Simulation summary

* Ir4CuAl5 (P4/mmm): r²SCAN+SOC (remark: doubtful: it includes the strain energy of another functional's geometry) E_f -0.86 eV/atom
* Co4AgSe8 (F-43m): PET-OMat-S (machine-learned potential) E_f -0.25 eV/atom
* NiAu2Sn4 (C2/m): DFT (LDA) (remark: doubtful: it includes the strain energy of another functional's geometry) E_f -0.23 eV/atom
* Mg4Zn2CoNiF16 (P-1): TPSS (remark: doubtful: it includes the strain energy of another functional's geometry) E_f -2.79 eV/atom